* AgZnVO₄ (No. 82): DFT-HSE06 volume 16 Å^3/atom
* LaPtPb₂Si (No. 107), -2.4% uniaxial strain parallel to [110]: LAK DOS within ~0.2 eV of EF 0.285 states/eV per atom